Calculated properties

Compound; System; Method; Result
the reaction Al(N(CH3)2)F* → AlF* + N(CH3)2* on Al-terminated Ni2Al3(10-11); -; rev-vdW-DF2; "stretched Al-N bond length in the TS geometry (bond breaking) 2.91 Å; TS imaginary mode frequency with a frozen slab (absolute value) 156 1/cm; zero-point energy correction to the forward activation energy -0.05 eV"
the reaction Al(N(CH3)2)2(Me-amd)* → Al(N(CH3)2)(Me-amd)* + N(CH3)2* on Al/Ru-terminated RuAl(110); Me-amd: N,N'-dimethylacetamidinate; rev-vdW-DF2; "stretched Al-N bond length in the TS geometry (bond breaking) 2.54 Å; TS imaginary mode frequency with a frozen slab (absolute value) 136 1/cm; q_Bader(ads) at the TS -0.08 e; zero-point energy correction to the forward activation energy 0.01 eV"